Computed values

1. AlH₃I on the (101) face of Al/Cu-terminated θ-CuAl₂: rev-vdW-DF2 Al–I bond distance in the adsorbate 2.68 Å